Task: estimate the r²SCAN result for the hydrogen–titanium complex (H$_{i}$–Ti$_{Hf}$) in hafnium(IV) oxide (space group #29) (most stable geometry for each charge state) (remark: not checked against measurements).
Answer: Ω$_{rel}$ at q = 0 -0.3 Å3

Task: estimate the PBEsol ΔSCF on r2SCAN+rVV10 geometries result for a surface O atom (bonded to H and Si, and to Al of the adsorbate; level with the adsorbate-free surface's top heavy atom) beside the adsorbed product of the step O-AlMe(OiPr)* → O-AlHMe* + Me2C=O (earlier: AlMe2(OiPr) monomer binds at O-H and loses Me as CH4) on low-cristobalite SiO$_2$ (101) facet terminated by single silanols at 4.9/nm² (θ = 0.61 nm⁻²) (remark: its lab check passed, but had no case like this; the product may have lower forms).
Answer: BE(O 1s) relative to E$_{vac}$ of the surface prior to adsorption (single-line experimental calibration) 539.91 eV and binding energy offset of the oxygen 1s photoemission peak from the substrate's own peak 1.97 eV